Calculated properties

PET-MAD-S 1.6 (machine-learned potential) gives ZnPb2Sn3Te5Se (space group #8) a Voigt–Reuss–Hill shear modulus of 14.67 GPa, a modulus of elasticity (Hill average) of 37.32 GPa, a νH of 0.272, a polycrystalline longitudinal sound velocity of 2.692 km s⁻¹, a transverse acoustic velocity vT in polycrystalline form of 1.506 km s⁻¹ and a ΘD (elastic) of 155.2 K. HSE06+D3 predicts that SbNS2Cl6 (space group #71) has a computed lowest direct band-gap energy E_dir of 3.042 eV. DFT-PBEsol predicts that the Ag-Ga-Sn compound Ag2Ga3Sn (space group #12) has a volume of 19 A^3/atom. DFT-PBEsol gives the hafnium zirconium chromium nitride HfZr2CrN4 (space group #5) (lattice fixed to that of HfZr2TiN4) a density of states within about 0.4 eV of the Fermi energy of 0.398 states/eV per atom, a spin polarization ratio near the Fermi energy of 12.73 % and a largest local magnetic moment (spin contribution) of 2.320 μB.